Ga_As near the Al2O3/In0.5Ga0.5As(001) heterointerface on the cation-terminated face, 8.0 Å into the In0.5Ga0.5As from interface 1, the upper cation-terminated (001) face of In0.5Ga0.5As against Al2O3, site bonded to 2 Ga + 2 In by DFT-HSE06 (remark: one site in one model; one charge is only metastable; this method missed its lab check) => (+1/0) charge transition level above the a-Al2O3 VBM 2.32 eV, separation between the amorphous Al2O3 conduction-band edge and the +1/0 trap level, E_C − E_t 3.11 eV, thermodynamic charge transition level ε(-1/-2) referenced to the In0.5Ga0.5As valence band maximum 0.78 eV, energy from the -1/-2 defect transition level up to the In0.5Ga0.5As CBM -0.27 eV, (-1/-2) charge transition level above the a-Al2O3 VBM 3.19 eV, separation between the amorphous Al2O3 conduction-band edge and the -1/-2 trap level, E_C − E_t 2.24 eV
reaction Al(CH3CH(CH2)CH3)(dmap)* → Al(CH3CH(CH2)CH3)* + dmap* on Al/Cu-terminated θ-CuAl2(101), dmap: 1-dimethylamino-2-propoxide by harmonic transition-state theory on optB88-vdW//rev-vdW-DF2 (remark: the same calculation in rev-vdW-DF2 missed its lab check on barriers) => 200 °C forward rate constant, log10(k/s⁻¹) -0.3, 300 °C forward rate constant, log10(k/s⁻¹) 2.2, 400 °C forward rate constant, log10(k/s⁻¹) 3.9, log₁₀(k_−1/s⁻¹), reverse step, per site with θ = 1 for each reacting adsorbate, T = 300 °C 5.8
amorphous oxide of Ga and Zn in the atomic ratio 1:5, Ga atom (bonded to 4 O; to 5 O without the defect; 2.47 Å from the defect) at an O vacancy with one H 2.6 Å away (charge -1; as H on metal; the missing O was bonded to 1 Ga and 2 Zn; the metals nearest to the vacant site are Zn at 1.4 Å, Zn at 1.5 Å, Zn at 1.8 Å, Ga at 2.5 Å and Zn at 2.9 Å) by LAK on r2SCAN geometries (remark: such values missed their lab check; a learned potential made the glass; it may ionize in a larger cell; metals trap two of the electrons, and in HSE06 such forms are almost never as stable as charge +1) => ⁷¹Ga QCC (C_Q) 16.7 MHz
InAlP2 (P-4m2) with S on 6.25% of the P sites (1.4×10²¹ cm⁻³), ordered alloy, periodic array of neutral dopants, at the undoped r2SCAN lattice, no spin-orbit coupling by TASK on r2SCAN geometries (remark: not checked against measurements) => free electrons per dopant 1
ZB gallium(III) arsenide, Cu on the Ga site neighboring an As-on-Ga antisite, ground-state configuration in each charge state by DFT-r2SCAN (remark: one charge would lose its carrier to a band) => (+1/0) thermodynamic transition level above the valence band edge -0.01 eV, pressure coefficient of the (+1/0) charge transition level with respect to the valence band edge -5 meV/GPa, pressure derivative of the (+1/0) level depth below the conduction-band minimum 115 meV/GPa
tetragonal rutile stannic oxide, Sc on the Sn site, charge +1, spin 1, about C2v symmetry, nucleus: Sn with 6 O at 2.04 to 2.09 Å, 4.81 Å from the atom with the most spin, mean of 4 alike by PBEsol on HSE06 geometries (remark: not a gapped ground state in this method) => integrated spin magnetization in the atom's Voronoi volume -0.001 electrons
Al on Ga's site with added H near the interface of amorphous Al2O3 on β-Ga2O3(-201), 2.3 Å into the β-Ga2O3 from interface 1 by DFT-r2SCAN (remark: one site in one model; its depth differs with its charge; not checked against measurements) => passivation reaction energy (negative if exothermic) exchanging atoms with H2 molecules (Fermi level at mid-gap of β-Ga2O3) -0.65 eV
single H substituting for one O in amorphous In–Sb oxide of composition In:Sb = 5:1, averaged over sites by HSE06 + transition-state theory with r2SCAN prefactors (remark: a learned potential made the glass; not checked against measurements; in r2SCAN it would probably ionise first at some sites) => log10(k/s⁻¹) of the lowest-barrier metal-to-metal H hop at 100 °C, q = +1 -9.6, log10(k/s⁻¹) of the lowest-barrier metal-to-metal H hop at 250 °C, q = +1 -3.0, log10(k/s⁻¹) of the lowest-barrier metal-to-metal H hop at 400 °C, q = +1 0.7
clean Ir(111) single-crystal surface, ordered monolayer of the alkyne C20H38 (R-C≡CH → RCC* + ½ H2, R = octadecyl), surface density 3.93 molecules per nm², 1 in each cell by optB88-vdW on rev-vdW-DF2 geometries (remark: not checked against measurements; a thicker slab probably binds a little more strongly) => monolayer formation energy per molecule from the uncoated substrate and the vapor (negative values favorable) -3.63 eV
layered hexagonal (held flat) Al0.67Sc0.33N with Ca on 8.33% of the cation sites and Hf on 8.33% of the cation sites, stress-free, one quasi-random Al24Sc16Hf4Ca4N48 cell by r2SCAN+rVV10 (remark: not checked against measurements) => a-axis lattice parameter 3.522 angstrom, lattice constant c 4.400 angstrom
amorphous InGaZnO4 (cooled at 3 K/ps), O atom (bonded to 1 In and 3 Zn; 3.18 Å from the defect) at interstitial H (charge +1; as a hydroxyl; nearest metals Zn at 2.3 Å, Zn at 2.4 Å, Zn at 2.5 Å, Ga at 2.6 Å and In at 2.9 Å) by HSE06 on r2SCAN geometries (remark: such values missed their lab check; a learned potential made the glass; includes a lasting rearrangement of the glass) => C_Q(¹⁷O) -3.14 MHz
AlN(0001) with 75% F coverage relative to the top-layer Al sites, C atom (bonded to 2 H, C and Zn, and to Al of the surface; C-C 1.55 Å, C-Zn 1.98 Å, C-surface Al 2.27 Å) of intact adsorbed ZnEt2, at a coverage of 1.00/nm² by r2SCAN+rVV10 (remark: the slab has an unscreened polarization field; at best metastable, as a reacted form is lower; a bond of the surface opens) => shortest C–H bond length 1.10 angstrom, d_max(C–H) 1.11 angstrom, height above the topmost non-hydrogen atom of the adsorbate-free surface 0.4 angstrom
In-Ga-Zn oxide (amorphous, 2:1:1 metal atomic ratio), In atom (with a share of the trapped electrons; neighbours O at 2.10, 2.14, 2.23 and 2.36 Å; nearest metal In at 2.86 Å; 3.39 Å from the defect) at interstitial H (charge -1; as a hydroxyl; nearest metals Zn at 2.6 Å, Ga at 2.7 Å, In at 2.7 Å, In at 2.7 Å and Zn at 3.1 Å) by DFT-r2SCAN (remark: such values missed their lab check, which had only other elements; a learned potential made the glass; it may ionize in a larger cell; metals trap two of the electrons, and in HSE06 such forms are almost never as stable as charge +1) => nuclear quadrupole interaction constant C_Q(¹¹⁵In) -253 MHz, quadrupolar asymmetry 0.35
tungsten monocarbide (P-6m2), N bound to the C vacancy, N coordination: 6 W + 2 C, vacancy E_f included, N ref.: NH3 with H2 evolved, C ref.: pure element by r2SCAN+rVV10 on rescaled r2SCAN geometries (remark: not checked against measurements) => solution energy without ZPE correction -0.31 eV, ZPE-corrected solution energy (ZPE from r2SCAN) -0.72 eV
gas-phase dissociative ionization e⁻ + Si(OMe)2(OEt) → Si(OMe)(OEt)⁺ + OCH3 + 2 e⁻ by CCSD(T)//ωB97X-D3(BJ) (remark: not checked against measurements) => thermochemical onset at 0 K 11.33 eV
reaction CH4* → CH3* + H* on Si-terminated IrSi(011) (axes b < a < c) precovered with 8.9 CH3 per nm², lateral cell area: 1.57 nm² by r2SCAN+rVV10//rev-vdW-DF2 (remark: the same calculation in rev-vdW-DF2 missed its lab check on clean surfaces' barriers; the layer rearranges into a lower form than its reference; the layer has a lower arrangement that the search missed; counts from the reactant's rearranged layer; the top may be too high, as its layer is in a higher form than the reactant's) => activation energy from the adsorbed reactant 1.88 eV
In-Ga-Zn oxide (amorphous, 1:3:2 metal atomic ratio), O atom (neighbours Ga at 1.82 Å (which has 3 O), Ga at 1.89 Å (4 O), Zn at 2.00 Å (3 O); 2.74 Å from the defect) with the most spin in its sphere at an O vacancy with one H 4.2 Å away (charge 0; as H on metal; the missing O was bonded to 2 In and 1 Ga; the metals nearest to the vacant site are Ga at 1.9 Å, Zn at 1.9 Å, Zn at 2.3 Å, In at 3.1 Å and Ga at 3.8 Å) by HSE06 on r2SCAN geometries (remark: not checked against measurements; a learned potential made the glass; this form is never the stable one in HSE06) => ¹⁷O isotropic hyperfine coupling constant -69.0 MHz, ¹⁷O hyperfine principal value (smallest in magnitude) -47.0 MHz, intermediate-magnitude principal component of the oxygen-17 hyperfine interaction -48.0 MHz, largest-magnitude principal component of the oxygen-17 hyperfine interaction -111 MHz
gas-phase ligand-exchange reaction SiCl3CH2CH3 + Zn(C2H5)2 → SiCl2(CH2CH3)2 + Zn(C2H5)Cl by ωB97X-D3(BJ) => entropy of the singlet transition state relative to the separated reactants at 298 K and 1 bar -204.9 J/(mol K), ZPE correction to the singlet barrier height measured from the isolated reactants 5.1 kJ/mol
bare α-Al2O3(0001), Br atom (bonded to Ti) of intact adsorbed TiBr4, coverage 0.73 per nm² by PBEsol ΔSCF on r2SCAN+rVV10 geometries (remark: its lab check passed, but had no case like this; partly dissociated, with a bond stretched by over 18%) => E_B(Br 3d5/2) (adsorbate-free surface E_vac = 0, calibrated to one experimental line) 73.69 eV
amorphous oxide of In and Ga in the atomic ratio 3:1, In atom (bonded to 5 O; 3.82 Å from the defect) at interstitial H (charge -1; as H on metal; nearest metals Ga at 1.7 Å, In at 2.3 Å, Ga at 2.9 Å, Ga at 3.2 Å and In at 3.3 Å) by DFT-r2SCAN (remark: such values missed their lab check, which had only other elements; a learned potential made the glass; usually not the lowest form at this charge; the sign means little, as η is near 1) => nuclear quadrupole interaction constant C_Q(¹¹⁵In) 278 MHz, quadrupolar asymmetry 0.99
one Co adatom on the Mo(110) surface biaxially compressed by 3% by transition-state theory on PBEsol with r2SCAN+rVV10's prefactor (remark: not checked against measurements; functionals disagree on its spin) => hop frequency per pathway in the easiest direction at 25 °C 950 s⁻¹, hop frequency per pathway in the easiest direction at 100 °C 75000 s⁻¹, hop frequency per pathway in the easiest direction at 250 °C 1.1e+07 s⁻¹, hop frequency per pathway in the easiest direction at 400 °C 1.7e+08 s⁻¹
first intermediate in the aqueous cleavage of the Si-C bond of SiH-CH2 at a corner of the cage Si4(CH2)6, whose other corners bear H (a cluster model of SiC) by acid hydrolysis with H3O⁺, 3 further explicit waters, etchant at 1 mol/L, dissociative path; at this point: with the bond whole by ωB97M-V/SMD//B3LYP-D4 => Si-C WBO (bond to leaving group) 0.58, intrinsic atomic orbital partial charge on the central silicon atom 1.26 e, q_IAO(leaving C) -1.03 e
Al(N(CH3)2)2Cl → Al(N(CH3)2)2 + Cl (all species adsorbed, NiAl(100), Al termination) by harmonic transition-state theory on optB88-vdW//rev-vdW-DF2 (remark: the same calculation in rev-vdW-DF2 missed its lab check on barriers) => 200 °C forward rate constant, log10(k/s⁻¹) 6.6, 300 °C forward rate constant, log10(k/s⁻¹) 8.0, 400 °C forward rate constant, log10(k/s⁻¹) 9.0, log₁₀(k_−1/s⁻¹), reverse step, per site with θ = 1 for each reacting adsorbate, T = 300 °C 9.9, log10 of the reactive sticking probability at 300 °C 0.0
amorphous In-Ga oxide (In:Ga = 2:1), In atom (bonded to 6 O; to 5 O without the defect; 2.59 Å from the defect) at interstitial H (charge -1; as a hydroxyl; nearest metals Ga at 2.4 Å, In at 2.6 Å, Ga at 2.8 Å, In at 3.0 Å and In at 3.1 Å) by DFT-r2SCAN (remark: not checked against measurements; a learned potential made the glass; metals trap two of the electrons, and in HSE06 such forms are almost never as stable as charge +1; without the cell's charged background, about 0.2 eV higher per unit of positive charge; with the core hole its sign may differ) => initial-state indium 1s core-electron binding energy minus its mean value in the film without defects -0.43 eV, initial-state indium 1s core-electron binding energy minus that of the same atom without the defect -0.16 eV
wet-etch step in which aqueous F⁻ with NH4⁺ cleaves the Si-Si bond of SiH2F-SiH3 (cluster model of Si), associative mechanism, 3 additional explicit waters, preformed etchant complex at 1 mol/L by DLPNO-CCSD(T)/CBS//B3LYP-D4 plus ωB97M-V/SMD solvation (remark: this method missed its lab check) => Gibbs energy of activation at 25 °C taken as the largest increase from the reactants or any preceding minimum 71.4 kJ/mol, log10 of the Eyring rate constant per bond (s⁻¹) at 25 °C and 1 M preassociated etchant 0.3
gallium(III) phosphide (F-43m), O substituting for P at the P-core Lomer edge dislocation, Burgers vector 1/2⟨110⟩, line along ⟨110⟩, glide plane (001), core structure: 5/7 ring, one defect per 15.4 Å of line by HSE06 on r2SCAN geometries (remark: not checked against measurements; the crystal between the cell's cores is strongly sheared) => most stable charge state at the dislocation core with the Fermi level at mid-gap -1 e, most stable charge state in the bulk with the Fermi level at mid-gap 1 e, (+1/0) transition level above the bulk valence band maximum for the defect in bulk material 1.39 eV, (0/-1) transition level above the bulk valence band maximum for the defect in bulk material 1.48 eV
otherwise clean Ge(001)-2×1, reaction CH2* → CH* + H* (decomposition of an adsorbed fragment; the group's H moves to a surface Ge atom that is two bonds from its site) bridging the two atoms of one dimer (Ge and Ge), 2.56 nm² cell by r2SCAN+rVV10 (remark: other bonds change too; the initial surface has a lower form; the surface rearranged as it relaxed) => zero-point energy correction to the reaction energy -0.11 eV
Si(100)-(2×1):Cl with one Cl on each dimer atom, etch step (*Si)2SnCl2 + Cl(g) → (*Si)SnCl3 + *Si• (Cl• breaking the Sn-Si back bond, from the Sn side; once the site has reacted with 1 Cl2; Sn in place of the reacting Si atom), A = 1.18 nm² per surface cell by r2SCAN+rVV10 (remark: this method missed its lab check on barriers; a structure isn't fully relaxed; includes the strain of a crowded layer; its electronic state is in doubt; semilocal DFT tends to lower or remove radicals' barriers; without the halogen atom's spin-orbit coupling) => energy of the transition state relative to the isolated reactants -0.40 eV
an extra Ag atom in amorphous Zr2Al2O7, mean over cells' lowest sites by r2SCAN+rVV10 on r2SCAN geometries (remark: not checked against measurements; a learned potential made the glass) => (+2/+1) thermodynamic transition level above the valence band edge 0.53 eV
fluorinated monoclinic HfO2(001), with 7.6 bridging F per nm², F atom (bonded to N; one of 3 alike) of intact adsorbed NF3, coverage 0.95 per nm² by r2SCAN on r2SCAN+rVV10 geometries (remark: one of several forms of this termination; the surface is metastable, as it has a lower form; at best metastable, as a reacted form is lower; less sure, as electrons probably drifted into a level that the hole pulls down) => Q_Bader of F (final state, incl. core-hole charge) 0.23 e, increase in the adsorbate's Bader electron population with the core hole (an overestimate of the charge transfer) 0.21
the product complex of the gas-phase ligand exchange Rh(C2H4)2(acac) + GeH4 → RhH(C2H4)2 + GeH3OC(CH3)(CHC(CH3)(O)), singlet; acac: acetylacetonate by PW6B95-D3(BJ)//ωB97X-D3(BJ) (remark: not checked against measurements) => 298 K enthalpy referenced to the isolated reactants 79.7 kJ/mol
protonolysis reaction HfI4(g) + PH3(g) → Hf(PH2)I3(g) + HI(g) by r2SCAN-D4//ωB97X-D3(BJ) (remark: the same calculation in ωB97M-V missed its lab check on activation energies) => enthalpy of the singlet transition state relative to the separated reactants at 298 K 127.6 kJ/mol